{"formula": "Au3Ag4", "sg": "Immm", "xc": "r²SCAN+SOC", "D(E) averaged from about 0.2 eV below to about 0.2 eV above E_F [states/eV per atom]": 0.230}
{"formula": "Si3As4", "sg": "P-43m", "xc": "HSE06", "remark": "doubtful: it includes the strain energy of another functional's geometry", "formation enthalpy [eV/atom]": -0.06}
{"formula": "Mo2Al", "sg": "P-3m1", "xc": "SevenNet-l3i5 (machine-learned potential)", "incompressibility [GPa]": 208}
{"formula": "Pb3Sn3SeS5", "sg": "Cm", "case": "(100)-plane biaxial strain: +0.75%", "xc": "MACE-MPA-0 (machine-learned potential)", "frequency of the lowest Γ-point optical mode (negative values denote imaginary frequencies) [cm^-1]": 36.56}
{"formula": "AlIn3O6", "sg": "R3", "xc": "PBEsol", "remark": "without LO-TO splitting", "maximum zone-center phonon frequency (no LO-TO splitting) [cm^-1]": 627}
{"formula": "NbWAu2", "sg": "Pmmm", "xc": "PBEsol+DMFT", "calculated band gap E_g [eV]": 0.00}
{"formula": "In3B2As5", "sg": "I-4m2", "xc": "optB88-vdW", "D(E) averaged from about 0.2 eV below to about 0.2 eV above E_F [states/eV per atom]": 0.066}
{"formula": "Cd2Hg2SSeTe2", "sg": "Cmm2", "xc": "LDA", "formation enthalpy [eV/atom]": -0.31}
{"formula": "Fr2BaPbF6", "sg": "R3", "xc": "r²SCAN+SOC", "formation enthalpy [eV/atom]": -3.08}
{"formula": "Sr2HgO2Cl2", "sg": "C2/m", "case": "(001)-plane biaxial strain: -1%", "xc": "B3PW91", "calculated min. direct gap [eV]": 5.694}
{"formula": "CsK2CeCl6", "sg": "R3", "xc": "MACE-MPA-0 (machine-learned potential)", "formation enthalpy [eV/atom]": -2.22}
{"formula": "Pb4Ge3Sn", "sg": "Cm", "xc": "r2SCAN", "Pb-site bond length averaged over the 4 nearest neighbours [Å]": 3.148}